Simulation summary

Q: What does PBEsol give for Bi2 Cl1 S1 Sc1 Se3 (space group Cm)?
A: The volume is 24 Å³ per atom.

Q: What does vdW-DF2 give for Bi substituting for Po in Sr2MgPoO6 (space group C2/m) (1 in 4) (remark: doubtful)?
A: The net spin moment of the cell is 0.312 μB and the largest spin moment on one atom is 0.027 μB.

Q: What does M11 give for Ag1 C2 Cu1 N2 O2 (space group P-1)?
A: The onset of strong absorption (10 per μm) is 8.886 eV, the reflectance at 589 nm is 7.053 %, the refractive index at 589 nm is 1.723, the extinction coefficient at 589 nm is 0.000, the refractive index at 193 nm is 1.909 and the extinction coefficient at 193 nm is 0.000.

Task: estimate the r2SCAN0 result for C1 Mg12 Se11 (space group P1) (close pair) (remark: doubtful: it includes the strain energy of another functional's geometry).
Answer: interaction energy of the pair (negative for attraction) -1.602 eV

Q: What does r2SCAN give for a (11-20)-oriented Ti2GaC MAX phase surface (4.6 Å film)?
A: The density of states within about 0.2 eV of the Fermi level is 0.676 states/eV per atom.

Task: estimate the PET-MAD-S 1.6 (machine-learned potential) result for Cd2 Ga3 V1 Zn1 (space group C2/m).
Answer: elastic Debye temperature 301.9 K

Q: What does PET-OMAD-S (machine-learned potential) give for a (110)-oriented Hf1 Mo1 Zn1 Zr1 surface (space group F-43m) (9.3 Å film)?
A: The surface energy is 1.9 J/m².

Task: estimate the PBEsol result for Al3 Ba1 Zn1 (space group I-4m2).
Answer: bulk modulus 55 GPa

Task: estimate the HSE06 result for a Hg-for-In substitution in In2 Pt1 (space group Fm-3m) (1 in 16).
Answer: density of states within about 0.4 eV of the Fermi level 0.354 states/eV per atom

Task: estimate the PBEsol result for a (001)-oriented Bi1 Ge1 Y1 surface (space group Cmcm) (8.3 Å film).
Answer: surface energy 0.8 J/m²

Q: What does PBEsol give for a Bi-for-Cu substitution in Ba2 Cu1 O3 (space group Immm) (1 in 5) (remark: doubtful: the average over energy may be far from the value at the Fermi level itself, and can even change the other way)?
A: The density of states within about 0.4 eV of the Fermi level is 0.142 states/eV per atom.

Task: estimate the r2SCAN+rVV10 result for a (110)-oriented Fe1 Ga3 Sc4 surface (space group P4/mmm) (6.8 Å film).
Answer: work function 4.0 eV